* AlFe4VSi2 [No. 166], Ta replacing vanadium, 1 in every 4 substituted: PET-OMat-S (machine-learned potential) ΔE_sub 0.52 eV
* MnAu2Ag6 [C2/m], (100) surface, 11.7 Å film: r²SCAN+rVV10 density of states within about 0.2 eV of the Fermi energy 0.315 states/eV per atom, electron spin polarization in an energy window around EF -9.25 %, highest spin magnetic moment among all atomic sites 4.370 μ_B